Relaxed structures from a DFT study of a regular Si-Si bond near the interface of SiO2 on Si(001) (model 3)

They can include metastable forms and reference structures, such as a clean host or a free molecule. Learned potentials proposed many of the starting structures, and made any amorphous part.

A reaction's end (H9NO69Si133), relaxed in r2SCAN:
212
Lattice="10.8886 0 0 0 10.8886 0 0.5359 0.1607 30.0152" pbc="T T T"
O 2.831 8.218 0.128
O 8.335 2.729 0.228
Si 4.423 4.121 0.612
Si 1.676 7.128 0.583
Si 3.953 9.339 0.602
Si 1.304 1.314 0.688
Si 9.165 9.114 0.735
Si 7.27 1.581 0.752
Si 9.442 3.801 0.824
Si 7.473 7.4 0.754
Si 2.841 5.434 1.818
Si 2.855 0.066 1.94
Si 5.599 8.239 1.922
Si 5.702 2.793 2.038
Si 8.341 5.546 1.959
Si 0.119 8.231 1.957
Si 8.327 10.869 2.076
Si 0.067 2.648 2.152
Si 4.242 6.79 3.235
Si 4.251 1.413 3.307
Si 1.512 4.118 3.298
Si 1.486 9.601 3.322
Si 7.004 4.19 3.383
Si 9.74 6.818 3.362
Si 6.866 9.594 3.388
Si 9.655 1.299 3.493
Si 2.882 8.187 4.611
Si 5.561 0.073 4.744
Si 2.883 2.773 4.667
Si 8.322 2.77 4.739
Si 0.193 5.466 4.718
Si 5.581 5.503 4.697
Si 8.309 8.202 4.672
Si 0.177 10.888 4.784
Si 4.236 4.131 6.05
Si 1.55 6.853 6.044
Si 4.205 9.55 6.041
Si 1.53 1.414 6.066
Si 6.946 1.426 6.09
Si 9.709 4.111 6.078
Si 6.955 6.856 6.057
Si 9.667 9.542 6.077
Si 8.328 0.048 7.426
Si 0.171 2.757 7.442
Si 5.593 2.79 7.426
Si 2.897 5.499 7.423
Si 8.326 5.481 7.404
Si 0.166 8.201 7.404
Si 5.592 8.219 7.415
Si 2.869 10.924 7.411
Si 4.228 1.416 8.749
Si 9.689 6.854 8.747
Si 9.688 1.404 8.809
Si 1.535 4.129 8.778
Si 6.97 4.133 8.788
Si 4.256 6.854 8.805
Si 1.517 9.564 8.781
Si 6.955 9.583 8.776
Si 5.588 0.083 10.098
Si 2.909 2.777 10.136
Si 11.06 5.516 10.09
Si 8.31 8.186 10.111
Si 8.319 2.777 10.166
Si 5.629 5.491 10.164
Si 2.893 8.229 10.161
Si 11.058 10.918 10.152
Si 1.568 1.397 11.483
Si 6.893 1.428 11.507
Si 4.273 4.129 11.527
Si 9.693 4.209 11.457
Si 1.535 6.822 11.492
Si 6.982 6.844 11.544
Si 9.662 9.537 11.461
Si 4.286 9.618 11.492
Si 11.108 2.861 12.712
Si 11.004 8.145 12.809
Si 8.232 10.872 12.763
Si 2.961 0.078 12.886
Si 2.948 5.514 12.879
Si 8.348 5.491 12.934
Si 5.631 8.256 12.861
Si 5.593 2.801 12.968
Si 9.561 1.552 13.826
Si 1.544 9.499 14.045
Si 1.591 4.101 14.176
Si 9.707 6.848 14.322
Si 4.272 6.953 14.257
Si 7.001 9.527 14.299
Si 4.277 1.417 14.389
Si 6.971 4.172 14.357
Si 10.92 0.108 14.912
Si 8.373 2.642 15.523
Si 11.121 5.417 15.54
H 9.862 10.157 15.55
Si 2.757 8.212 15.605
Si 3.038 2.979 15.702
Si 5.751 5.762 15.678
Si 5.659 10.872 15.694
Si 8.368 8.191 15.751
O 0.836 0.961 16.049
Si 10.058 3.718 16.718
Si 4.175 4.623 16.864
Si 4.083 9.599 16.917
Si 7.375 1.029 16.982
Si 1.706 6.554 16.971
H 0.815 10.365 17.047
Si 0.738 2.097 17.211
O 2.293 2.577 17.161
Si 6.988 7.035 17.293
O 2.972 5.604 17.447
Si 9.46 9.485 17.361
N 11.161 9.643 17.482
O 8.483 10.826 17.545
H 3.244 10.571 17.684
O 4.959 3.886 18.092
H 9.591 4.095 18.054
O 6.749 1.882 18.232
O 0.87 7.011 18.301
Si 5.433 8.443 18.416
H 0.654 9.525 18.41
O 11.211 1.391 18.601
O 9.357 8.47 18.682
Si 6.221 3.268 18.883
O 7.459 4.304 18.978
Si 7.933 5.841 19.207
Si 10.438 7.342 19.188
O 9.564 5.982 19.263
O 5.999 9.73 19.293
O 4.769 7.425 19.537
Si 10.854 1.155 20.151
O 5.707 2.998 20.372
O 9.255 1.038 20.459
O 11.008 7.923 20.596
O 0.607 10.601 20.598
O 7.545 6.279 20.731
O 4.603 0.667 20.803
Si 5.611 10.296 20.769
O 0.55 2.424 20.928
O 3.149 2.811 21.089
Si 4.499 7.565 21.137
Si 4.628 2.219 21.272
O 2.964 7.141 21.419
Si 10.886 9.323 21.41
O 6.983 10.787 21.45
O 1.502 4.838 21.472
Si 8.551 0.158 21.639
O 4.847 9.097 21.554
Si 1.706 3.225 21.705
O 9.319 9.622 21.701
O 5.411 6.602 22.052
Si 6.914 6.043 22.202
Si 2.267 5.988 22.318
O 6.922 4.473 22.622
O 5.168 2.424 22.788
O 0.79 9.162 22.805
O 8.748 0.939 23.035
O 3.424 5.183 23.116
O 1.528 2.772 23.24
O 1.324 6.665 23.435
O 7.642 6.893 23.375
Si 6.161 3.42 23.6
H 1.985 3.249 23.94
Si 0.635 8.03 23.952
O 9.974 7.71 24.179
O 7.19 2.511 24.448
Si 8.109 1.179 24.492
Si 3.909 5.099 24.643
O 5.303 4.296 24.659
Si 8.558 7.17 24.68
O 7.228 10.76 24.913
O 2.731 4.23 25.346
O 4.079 6.566 25.285
O 1.28 8.552 25.322
O 9.343 1.437 25.505
O 8.738 5.771 25.492
O 7.95 8.311 25.669
O 5.443 8.831 25.719
H 2.797 10.534 25.764
Si 6.904 9.526 25.918
O 0.767 2.697 26.203
Si 4.549 7.649 26.396
Si 2.125 9.402 26.409
Si 10.159 2.228 26.647
Si 2.052 3.564 26.649
O 9.346 3.593 26.997
Si 8.987 5.177 26.977
O 3.24 8.373 27.023
O 3.156 2.603 27.328
O 5.329 4.147 27.405
O 6.964 10.162 27.416
O 5.403 6.826 27.512
O 1.125 9.973 27.549
O 1.682 4.773 27.643
O 10.22 6.019 27.646
O 5.42 1.443 27.709
O 7.629 5.388 27.822
O 10.341 1.175 27.872
Si 4.61 2.811 27.997
Si 6.043 5.449 28.084
Si 6.186 0.226 28.47
Si 0.597 5.547 28.551
Si 11.04 10.768 28.566
O 9.943 9.733 29.17
O 1.375 6.765 29.274
H 7.728 7.322 29.334
O 5.117 10.198 29.273
O 7.24 0.926 29.47
O 4.456 3.103 29.586
O 10.908 4.485 29.611
H 2.357 2.412 29.702
O 5.782 5.366 29.689
O 0.968 0.357 29.874

A reaction's end (H9NO69Si133), relaxed in HSE06:
212
Lattice="10.8886 0 0 0 10.8886 0 0.5359 0.1607 30.0152" pbc="T T T"
O 8.3 2.697 0.246
O 2.804 8.175 0.152
Si 4.386 4.104 0.619
Si 1.65 7.084 0.6
Si 3.922 9.297 0.621
Si 1.276 1.264 0.702
Si 9.135 9.091 0.74
Si 7.232 1.552 0.761
Si 9.418 3.76 0.829
Si 7.447 7.368 0.773
Si 2.812 5.402 1.843
Si 5.566 8.196 1.936
Si 2.813 0.013 1.961
Si 5.657 2.76 2.039
Si 8.312 5.506 1.966
Si 0.081 8.193 1.959
Si 8.284 10.835 2.083
Si 10.921 2.598 2.16
Si 4.209 1.374 3.311
Si 1.475 4.073 3.303
Si 4.209 6.753 3.253
Si 1.44 9.552 3.337
Si 6.964 4.152 3.384
Si 9.702 6.779 3.365
Si 6.827 9.556 3.394
Si 9.615 1.255 3.504
Si 2.838 8.141 4.62
Si 5.516 0.033 4.744
Si 2.84 2.727 4.673
Si 8.275 2.727 4.738
Si 0.151 5.42 4.717
Si 5.543 5.458 4.707
Si 8.264 8.158 4.67
Si 0.128 10.836 4.799
Si 1.504 6.804 6.044
Si 4.159 9.509 6.038
Si 1.486 1.367 6.069
Si 6.898 1.384 6.086
Si 4.191 4.085 6.054
Si 9.664 4.066 6.073
Si 6.914 6.815 6.06
Si 9.612 9.486 6.088
Si 5.544 2.739 7.427
Si 11.009 2.709 7.438
Si 2.844 5.449 7.423
Si 8.281 5.433 7.398
Si 11.001 8.135 7.407
Si 5.541 8.178 7.409
Si 2.823 10.875 7.41
Si 8.267 10.891 7.424
Si 4.18 1.364 8.751
Si 9.631 1.354 8.797
Si 1.484 4.075 8.777
Si 6.924 4.087 8.777
Si 4.199 6.814 8.791
Si 9.647 6.777 8.761
Si 1.454 9.517 8.764
Si 6.89 9.544 8.777
Si 2.85 2.719 10.129
Si 5.574 5.447 10.135
Si 11.002 5.42 10.123
Si 8.266 8.145 10.08
Si 2.815 8.178 10.138
Si 5.524 10.925 10.121
Si 11 10.871 10.135
Si 8.266 2.726 10.155
Si 9.61 9.488 11.441
Si 1.493 1.35 11.476
Si 6.852 1.395 11.508
Si 4.221 4.08 11.491
Si 9.647 4.086 11.505
Si 1.475 6.769 11.483
Si 6.936 6.809 11.488
Si 4.162 9.583 11.481
Si 8.202 10.835 12.747
Si 11.033 2.709 12.812
Si 2.884 5.439 12.843
Si 10.936 8.09 12.792
Si 5.547 8.211 12.764
Si 5.535 2.773 12.944
Si 8.291 5.452 12.876
Si 2.826 10.923 12.904
Si 9.574 1.313 14.01
Si 1.409 9.44 14.09
Si 1.533 4.053 14.182
Si 4.253 6.873 14.155
Si 6.876 9.512 14.176
Si 4.174 1.407 14.337
Si 6.932 4.168 14.3
Si 9.628 6.794 14.283
Si 10.842 10.749 15.335
Si 8.348 2.678 15.461
Si 11.07 5.397 15.535
Si 2.797 8.162 15.465
Si 5.728 5.762 15.624
Si 8.203 8.172 15.591
Si 5.588 10.891 15.582
Si 3.005 2.969 15.717
O 0.988 0.866 16.108
Si 10.063 3.66 16.718
Si 4.168 4.631 16.827
Si 1.748 6.57 16.847
Si 4.023 9.625 16.79
Si 9.34 9.751 16.821
Si 7.234 1.158 16.852
Si 0.764 2.026 17.211
O 2.285 2.604 17.2
Si 6.845 7.158 17.232
H 3.087 10.66 17.295
O 2.965 5.614 17.384
O 8.315 10.919 17.365
O 6.696 2.009 18.136
O 4.951 4.005 18.108
H 9.631 4.053 18.07
O 9.94 8.989 18.142
O 1.024 7.223 18.162
Si 5.315 8.578 18.404
O 11.153 1.282 18.56
Si 6.247 3.393 18.837
O 7.483 4.452 18.872
O 9.502 6.438 18.894
Si 10.543 7.683 18.886
Si 7.924 6.015 19.092
O 5.966 9.849 19.233
H 2.64 10.403 19.219
H 2.319 8.813 19.369
O 4.904 7.462 19.548
N 2.925 9.557 19.69
Si 10.826 1.316 20.137
O 5.776 3.065 20.331
O 10.951 8.176 20.375
O 9.238 1.266 20.487
O 0.596 2.666 20.689
O 7.713 6.28 20.696
H 2.704 9.708 20.665
Si 5.601 10.405 20.714
O 4.56 0.754 20.796
O 0.558 10.841 20.765
O 3.198 2.947 21.011
Si 4.639 7.65 21.141
Si 4.659 2.318 21.217
O 6.953 0.13 21.333
Si 10.794 9.468 21.337
O 1.593 5.005 21.38
O 3.099 7.266 21.468
O 9.214 9.736 21.544
Si 8.511 0.308 21.587
Si 1.74 3.384 21.564
O 5.048 9.157 21.595
O 5.545 6.639 22.01
Si 7.042 6.068 22.159
Si 2.347 6.101 22.299
O 6.995 4.511 22.624
O 5.176 2.521 22.738
O 0.652 9.184 22.728
O 8.725 0.941 23.048
O 1.466 2.883 23.069
O 3.447 5.246 23.113
O 7.792 6.91 23.325
O 1.357 6.76 23.38
Si 6.182 3.474 23.576
H 1.931 3.279 23.81
Si 0.651 8.102 23.923
O 10.047 7.729 24.332
O 7.166 2.524 24.43
Si 8.069 1.186 24.494
O 5.319 4.338 24.639
Si 3.905 5.102 24.642
Si 8.593 7.189 24.7
O 7.177 10.777 24.919
O 1.405 8.72 25.19
O 2.728 4.198 25.306
O 4.041 6.55 25.322
O 9.297 1.433 25.512
O 8.718 5.791 25.52
O 7.919 8.332 25.637
O 5.415 8.811 25.727
Si 6.864 9.53 25.913
H 2.871 10.633 25.929
O 0.743 2.674 26.157
Si 4.52 7.639 26.417
Si 2.149 9.455 26.419
Si 10.139 2.219 26.634
Si 2.02 3.552 26.606
O 9.343 3.591 26.987
Si 8.959 5.169 26.993
O 3.213 8.372 27.03
O 3.112 2.607 27.323
O 5.293 4.127 27.412
O 6.908 10.159 27.413
O 5.372 6.809 27.528
O 1.064 9.934 27.523
O 1.612 4.758 27.587
O 5.356 1.424 27.743
O 10.171 6.006 27.696
O 7.589 5.355 27.822
O 10.333 1.163 27.854
Si 4.559 2.802 28.006
Si 6.007 5.426 28.091
Si 6.139 0.208 28.486
Si 0.565 5.505 28.558
Si 11.01 10.747 28.553
O 9.911 9.727 29.18
O 1.369 6.697 29.293
O 5.09 10.17 29.302
H 7.699 7.284 29.357
O 7.198 0.907 29.476
O 4.394 3.108 29.587
O 10.894 4.434 29.617
H 2.361 2.369 29.745
O 5.749 5.34 29.694
O 0.958 0.328 29.849

A reaction's end (H9NO69Si133), relaxed in HSE06:
212
Lattice="10.8886 0 0 0 10.8886 0 0.5359 0.1607 30.0152" pbc="T T T"
O 2.839 8.208 0.162
O 8.333 2.729 0.263
Si 4.431 4.128 0.628
Si 1.685 7.117 0.611
Si 3.957 9.329 0.633
Si 1.309 1.3 0.707
Si 7.27 1.577 0.774
Si 7.485 7.398 0.791
Si 9.176 9.115 0.761
Si 9.443 3.796 0.853
Si 2.854 5.434 1.847
Si 5.605 8.233 1.949
Si 2.85 0.05 1.967
Si 8.346 5.54 1.991
Si 0.124 8.223 1.977
Si 5.699 2.789 2.054
Si 8.328 10.866 2.096
Si 0.072 2.638 2.168
Si 4.249 1.407 3.322
Si 1.518 4.111 3.312
Si 4.249 6.788 3.26
Si 1.485 9.59 3.346
Si 7.002 4.184 3.401
Si 9.745 6.814 3.383
Si 6.87 9.591 3.407
Si 9.657 1.295 3.51
Si 2.885 8.181 4.63
Si 2.885 2.768 4.681
Si 0.199 5.459 4.73
Si 5.585 5.498 4.715
Si 8.312 8.198 4.684
Si 5.563 0.071 4.756
Si 8.322 2.766 4.75
Si 0.177 10.883 4.799
Si 1.531 1.41 6.075
Si 6.948 1.422 6.098
Si 4.237 4.127 6.061
Si 9.711 4.107 6.084
Si 1.553 6.847 6.056
Si 6.959 6.853 6.067
Si 4.208 9.547 6.051
Si 9.667 9.538 6.088
Si 8.328 0.045 7.432
Si 0.172 2.753 7.446
Si 5.596 2.786 7.431
Si 2.899 5.494 7.431
Si 8.33 5.477 7.408
Si 0.168 8.197 7.408
Si 5.594 8.217 7.421
Si 2.87 10.921 7.416
Si 4.229 1.413 8.748
Si 9.69 6.851 8.747
Si 9.688 1.402 8.809
Si 1.534 4.126 8.78
Si 6.973 4.13 8.788
Si 4.257 6.852 8.807
Si 1.518 9.56 8.781
Si 6.956 9.581 8.778
Si 5.589 0.081 10.094
Si 2.909 2.774 10.132
Si 11.061 5.516 10.087
Si 8.311 8.182 10.107
Si 11.058 10.915 10.145
Si 8.319 2.774 10.164
Si 5.631 5.488 10.158
Si 2.892 8.227 10.159
Si 9.691 4.211 11.448
Si 1.568 1.393 11.472
Si 6.891 1.427 11.501
Si 4.273 4.127 11.517
Si 1.536 6.821 11.488
Si 6.981 6.843 11.535
Si 9.663 9.535 11.452
Si 4.285 9.617 11.483
Si 11.109 2.861 12.691
Si 8.23 10.868 12.749
Si 11.005 8.147 12.8
Si 5.628 8.254 12.847
Si 2.961 0.078 12.873
Si 2.951 5.511 12.866
Si 8.345 5.491 12.921
Si 5.591 2.802 12.957
Si 9.563 1.551 13.8
Si 1.546 9.502 14.034
Si 1.59 4.098 14.154
Si 4.272 6.95 14.242
Si 6.967 4.175 14.341
Si 9.701 6.851 14.302
Si 6.995 9.525 14.28
Si 4.272 1.417 14.371
Si 10.912 0.105 14.895
Si 8.372 2.641 15.489
Si 11.119 5.417 15.505
H 9.846 10.143 15.501
Si 2.759 8.21 15.586
Si 3.026 2.976 15.685
Si 5.747 5.761 15.667
Si 8.353 8.188 15.731
Si 5.652 10.87 15.669
O 0.805 0.959 16.044
Si 10.05 3.727 16.68
Si 4.165 4.622 16.844
Si 7.366 1.034 16.945
Si 1.698 6.552 16.939
Si 4.085 9.595 16.899
H 0.775 10.378 17.029
O 2.277 2.57 17.135
Si 0.721 2.105 17.195
Si 6.982 7.035 17.287
Si 9.434 9.482 17.339
O 2.961 5.604 17.417
N 11.13 9.65 17.461
O 8.465 10.826 17.51
H 3.244 10.569 17.657
H 9.57 4.129 18.003
O 4.954 3.896 18.072
O 6.742 1.9 18.184
O 0.849 7.011 18.257
Si 5.428 8.445 18.41
H 0.621 9.533 18.388
O 11.187 1.421 18.592
O 9.332 8.456 18.646
Si 6.215 3.272 18.857
O 7.451 4.308 18.963
Si 7.932 5.839 19.203
Si 10.429 7.347 19.155
O 9.561 5.986 19.255
O 5.984 9.736 19.282
O 4.771 7.434 19.537
Si 10.851 1.181 20.145
O 5.702 2.986 20.341
O 9.258 1.068 20.476
O 11.012 7.954 20.545
O 0.603 10.625 20.579
O 7.553 6.261 20.732
O 4.598 0.667 20.799
Si 5.61 10.301 20.759
O 0.56 2.444 20.916
O 3.154 2.818 21.082
Si 4.512 7.573 21.137
Si 4.629 2.219 21.254
O 2.982 7.142 21.424
Si 10.883 9.34 21.375
O 6.985 10.797 21.425
O 1.516 4.846 21.485
Si 8.55 0.164 21.633
O 4.855 9.104 21.551
Si 1.715 3.233 21.701
O 9.316 9.63 21.663
O 5.433 6.623 22.054
Si 6.928 6.045 22.206
Si 2.274 6.002 22.326
O 6.911 4.481 22.633
O 5.173 2.426 22.766
O 0.777 9.172 22.772
O 8.738 0.907 23.048
O 3.423 5.205 23.137
O 1.538 2.767 23.23
O 1.317 6.69 23.421
O 7.675 6.882 23.375
Si 6.152 3.415 23.595
H 1.974 3.247 23.938
Si 0.637 8.058 23.936
O 9.983 7.743 24.2
O 7.183 2.503 24.432
Si 8.1 1.175 24.498
O 5.284 4.268 24.661
Si 3.905 5.091 24.66
Si 8.571 7.183 24.687
O 7.216 10.768 24.941
O 4.094 6.548 25.311
O 1.306 8.6 25.283
O 2.718 4.231 25.357
O 9.333 1.452 25.504
O 8.766 5.795 25.511
O 7.942 8.32 25.664
O 5.44 8.823 25.745
H 2.819 10.559 25.811
Si 6.895 9.528 25.937
O 0.768 2.686 26.215
Si 4.545 7.641 26.416
Si 2.128 9.413 26.411
Si 10.155 2.228 26.649
Si 2.046 3.562 26.66
O 9.356 3.601 26.999
Si 8.995 5.185 26.991
O 3.227 8.364 27.019
O 3.158 2.616 27.342
O 5.342 4.141 27.425
O 6.947 10.163 27.435
O 5.392 6.82 27.537
O 1.109 9.961 27.544
O 1.662 4.762 27.655
O 10.218 6.017 27.683
O 5.406 1.442 27.751
O 7.628 5.395 27.819
O 10.332 1.163 27.863
Si 4.607 2.817 28.019
Si 6.047 5.447 28.099
Si 6.182 0.225 28.499
Si 0.596 5.537 28.579
Si 11.039 10.766 28.567
O 9.954 9.736 29.198
O 1.39 6.74 29.306
O 5.126 10.196 29.313
H 7.744 7.308 29.375
O 7.239 0.926 29.492
O 4.443 3.125 29.601
O 10.907 4.483 29.643
H 2.396 2.403 29.749
O 5.798 5.361 29.704
O 0.981 0.37 29.858
